r²SCAN run on Sn2Au2Sr (space group P4/nmm) finished: E_surf for the lowest-energy termination of the most easily formed face = 0.59 J m⁻², Φ (lowest-energy face, lowest-energy termination) = 4.03 eV
r2SCAN+rVV10 run on Ba6SnO2 (space group C2/m) finished: E_surf for the lowest-energy termination of the most easily formed face = 0.25 J m⁻², Φ (lowest-energy face, lowest-energy termination) = 2.72 eV
r²SCAN run on ordered Pd3Cd0.5Zn1.5 (space group P2_1/m) finished: E_surf for the lowest-energy termination of the most easily formed face = 1.33 J m⁻², Φ (lowest-energy face, lowest-energy termination) = 3.78 eV
r²SCAN run on Co5Ga (space group C2/m) finished: E_surf for the lowest-energy termination of the most easily formed face = 1.77 J m⁻², Φ (lowest-energy face, lowest-energy termination) = 4.64 eV
r²SCAN run on Ga2Rh3La (space group P6/mmm) finished: E_surf for the lowest-energy termination of the most easily formed face = 1.42 J m⁻²
r2SCAN+rVV10 run on IST (space group Immm) finished: E_surf for the lowest-energy termination of the most easily formed face = 0.43 J m⁻², Φ (lowest-energy face, lowest-energy termination) = 4.35 eV
r²SCAN run on Al8NiSc2 (space group P4/mmm) finished: E_surf for the lowest-energy termination of the most easily formed face = 1.32 J m⁻², Φ (lowest-energy face, lowest-energy termination) = 4.29 eV
PBEsol run on PdTc2Hf3 (space group P4/mmm) finished: E_surf for the lowest-energy termination of the most easily formed face = 1.80 J m⁻², Φ (lowest-energy face, lowest-energy termination) = 3.42 eV
r2SCAN+rVV10 run on Ni2Co2MgY (space group Imm2) finished: E_surf for the lowest-energy termination of the most easily formed face = 1.38 J m⁻²
r²SCAN run on NbSe4 (space group P4/mcc) finished: E_surf for the lowest-energy termination of the most easily formed face = 0.03 J m⁻², Φ (lowest-energy face, lowest-energy termination) = 4.20 eV
r²SCAN run on Y2B3C2 (space group Cmmm) finished: E_surf for the lowest-energy termination of the most easily formed face = 1.31 J m⁻², Φ (lowest-energy face, lowest-energy termination) = 2.87 eV
r²SCAN run on Sc6Cu2O (space group C2/m) finished: E_surf for the lowest-energy termination of the most easily formed face = 1.33 J m⁻², Φ (lowest-energy face, lowest-energy termination) = 3.31 eV
r2SCAN+rVV10 run on BiSn2Ga (space group I-42d) finished: E_surf for the lowest-energy termination of the most easily formed face = 0.40 J m⁻²
r²SCAN run on Hf6GaN3 (space group P2_1/m) finished: E_surf for the lowest-energy termination of the most easily formed face = 1.60 J m⁻², Φ (lowest-energy face, lowest-energy termination) = 4.17 eV
r²SCAN run on Co5Fe12Ce2 (space group R-3m) finished: E_surf for the lowest-energy termination of the most easily formed face = 1.20 J m⁻², Φ (lowest-energy face, lowest-energy termination) = 2.65 eV
r2SCAN+rVV10 run on SbTe2 (space group P-3m1) finished: E_surf for the lowest-energy termination of the most easily formed face = 0.19 J m⁻², Φ (lowest-energy face, lowest-energy termination) = 4.38 eV